{"compound": "HfSiO4", "space_group": "I41/amd", "system": "B on Si's site next to N on O's site, charge +3, spin 1/2, about C1 symmetry, nucleus: N with 1 O at 1.17 Å, part of the defect and with the most spin", "method": "PBEsol on HSE06 geometries", "a_iso(¹⁴N) [MHz]": 10.9, "axial part b of the ¹⁴N hyperfine interaction (A∥ = a_iso + 2b) [MHz]": 38.6, "quadrupolar coupling constant C_Q for nitrogen-14 [MHz]": 6.41, "Voronoi spin population of the atom [electrons]": 0.672}
{"compound": "MgO", "system": "B–Ti complex (B(Mg)–Ti(Mg)), charge +2, spin 1/2, about C1 symmetry, nucleus: O with 1 Ti at 2.01 Å and 4 Mg at 2.02 to 2.11 Å, 2.01 Å from the atom with the most spin", "method": "HSE06", "¹⁷O principal hyperfine coupling constant (smallest in magnitude) [MHz]": -4.47, "intermediate-magnitude principal value of the ¹⁷O hyperfine tensor [MHz]": 5.06, "largest-magnitude principal value of the ¹⁷O hyperfine tensor [MHz]": 6.29, "core contribution to the ¹⁷O Fermi contact term [MHz]": 0.99}
{"compound": "bare (0001) face of Ru", "system": "one impact of a neutral 75 eV Ar atom, θ_i = 0° from the normal, aim point 0.1 Å off the center of the widest top-layer gap, impact parameter b = 1.46 Å (top Ru) and 1.58 Å (top Ru), T_slab = 0 K, depth = 0 at the topmost host atom, positive downward", "method": "r²SCAN molecular dynamics", "remark": "one trajectory, not a mean", "distance of the incident particle from the nearest target atom 22.5 fs into the simulation [Å]": 1.61, "distance of the incident particle from the nearest target atom 27.3 fs into the simulation [Å]": 1.45, "distance of the incident particle from the nearest target atom 30.5 fs into the simulation [Å]": 1.29, "distance of the incident particle from the nearest target atom 40 fs into the simulation [Å]": 1.97, "distance of the incident particle from the nearest target atom 62.2 fs into the simulation [Å]": 2.50, "distance of the incident particle from the nearest target atom 92.5 fs into the simulation [Å]": 3.33}
{"compound": "unmodified iridium (111)", "system": "ordered monolayer of the carboxylic acid C7H5F9O2 (R-COOH → RCOO* + ½ H2, R = 1H,1H,2H,2H-perfluorohexyl), molecular coverage 3.14 nm⁻², 2 per periodic cell", "method": "rev-vdW-DF2", "remark": "this kind of calculation missed its lab check", "coating thickness t (highest atom of the surface before coating to highest atom of the monolayer, H ignored) [Å]": 9.7}
{"compound": "ordered In0.25Al0.75P", "space_group": "P-43m, no. 215", "system": "Ca substituting for Al (Ca(Al)), alloy with ordered site occupancies", "method": "r²SCAN with HSE06 band edges", "remark": "a further charge may be stable; this method missed its lab check", "highest stable charge state [e]": 0.00, "lowest stable net charge [e]": -1}
{"compound": "reaction Hf(NH3)CpCl* → Hf(NH3)(Cp)* + Cl* on Hf/N-terminated HfN(100)", "method": "harmonic transition-state theory on RPBE//rev-vdW-DF2", "remark": "a lower minimum than the products' lies just after the saddle", "lg(k_rev/s⁻¹) at 300 °C, site-normalised, unit coverages": 8.2}
{"compound": "the gas-phase protolysis In(CH3)3 + CH3CH(CH3)OH → In(CH3CH(CH3)O)(CH3)2 + CH4", "method": "transition-state theory with Eckart tunneling on r²SCAN-D4//ωB97X-D3(BJ)", "remark": "the same calculation in ωB97M-V missed its lab check on rates", "log10 of the high-pressure-limit rate constant (cm³ molecule⁻¹ s⁻¹) at 100 °C": -17.0, "log10 of the high-pressure-limit rate constant (cm³ molecule⁻¹ s⁻¹) at 200 °C": -16.8, "log10 of the high-pressure-limit rate constant (cm³ molecule⁻¹ s⁻¹) at 300 °C": -16.6, "log10 of the high-pressure-limit rate constant (cm³ molecule⁻¹ s⁻¹) at 400 °C": -16.4}
{"compound": "Rh(Me-amd) adsorbed on Si-terminated MnP-type RhSi(011) (axes b < a < c) precovered with 15.2 Si per nm²", "system": "1.58 nm² cell, Me-amd: N,N'-dimethylacetamidinate", "method": "rev-vdW-DF2", "remark": "this method missed its lab check on clean surfaces", "ΔE_f [Rh(s), CH4(g), NH3(g), H2(g) reference] [eV]": 1.88, "ΔE_ads relative to the clean surface (positive = weaker adsorption) [eV]": -1.13}
{"compound": "GeO2 layer on the (001) surface of germanium", "system": "Ge dangling bond (backed by three Ge) (charge 0; spin moment 1 μB; 1.4 Å into the Ge from the interface; nearest its centre are Ge at 0.0 Å, Ge at 2.5 Å and Ge at 2.5 Å) in a stack", "method": "PBEsol on HSE06 geometries", "remark": "atoms' shifts narrowly missed their lab check; one small model of the interface", "initial-state contribution to the defect-induced Ge 2p binding-energy shift of an atom 3.5 Å from the defect's center [eV]": 0.04, "initial-state contribution to the defect-induced O 1s binding-energy shift of an atom 3.5 Å from the defect's center [eV]": 0.07, "defect-induced ΔE_B(Ge 2p) (initial state, averaged over 2 atoms 3.7 Å from the defect center) [eV]": 0.01, "defect-induced ΔE_B(Ge 2p) (initial state, averaged over 2 atoms 4.0 Å from the defect center) [eV]": -0.01, "initial-state contribution to the defect-induced O 1s binding-energy shift of an atom 4.1 Å from the defect's center [eV]": 0.00, "mean defect-induced chemical shift of the germanium 2p binding energy (initial state, 2 atoms, lower-valued of 2 environments at 4.2 Å from the defect centre) [eV]": -0.01}
{"compound": "MgF2(110)", "system": "reaction Mg* + 2 F* + 2 Si(CH3)3(OCH3)(g) → Mg vacancy + Mg(OCH3)2(g) + 2 SiF(CH3)3(g) at a top Mg atom (originally bonded to 5 F), 1.58 nm² slab cell", "method": "RPBE//r²SCAN+rVV10", "remark": "r2SCAN+rVV10 missed its lab check on which materials etch", "ΔE_rxn per atom removed (overall reaction) [eV]": 4.58}
{"compound": "Si(110), with one H on each top Si atom, then modified (added HCl: 0.8 per nm²)", "system": "recoil ejection of SiCl from the surface, kick along the outward normal to the group SiCl as a whole, which has 3 Si-Si bonds to the surface and whose Si lies 2.59 Å below the highest atom, 1.25 nm² cell at 0 K, one trajectory after a recoil of 10.49 eV", "method": "r²SCAN molecular dynamics", "SiCl height at 120.4 fs relative to its initial position [Å]": 3.51, "SiCl height at 182 fs relative to its initial position [Å]": 4.01}
{"compound": "an O vacancy near the interface of amorphous ZrO2 on amorphous SiO2", "system": "2.0 Å into the amorphous ZrO2 from interface 2, at a site bonded to 3 Zr", "method": "r2SCAN", "remark": "one site in one model; the glass itself may hold the carrier; a lower structure may be missing; the same calculation in HSE06 missed its lab check", "ε(+2/0) − E_VBM, a-ZrO2 [eV]": 3.90}